Computed values

HSE12s+SOC run on tetragonal Y4NbN5(110) surface (space group I4), 10.6 Å film finished: work function = 2.24 eV
GGA-PBEsol run on orthorhombic CuAsSe(100) surface (space group Pnma), 17.4 Å film finished: work function = 4.42 eV
r2SCAN+rVV10 run on body-centered tetragonal gallium(110) surface, 6.0 Å film (remark: doubtful) finished: density of states within about 0.2 eV of the Fermi level = 0.400 states/eV per atom
HSE run on La3MnAlS7 (space group P63), Zn substituting for Mn, 1 in 4 (remark: not the ground state) finished: substitution energy = 0.87 eV
GGA-PBEsol run on tetragonal SrAu2ZnGa(100) surface (space group I-4m2), 8.6 Å film finished: theoretical band gap = 0.00 eV
GGA-PBEsol run on rhombohedral CaCu2Si (space group R-3m) finished: theoretical band gap = 0.00 eV
WC run on rhombohedral Ga3B2NP4(11-20) surface (space group R3m), 6.9 Å film (remark: doubtful: it includes the strain energy of another functional's geometry) finished: surface energy = 0.82 J/m2
GGA-PBEsol run on tetragonal LaRu2Sb2(101) surface (space group I4/mmm), 12.3 Å film finished: work function = 4.54 eV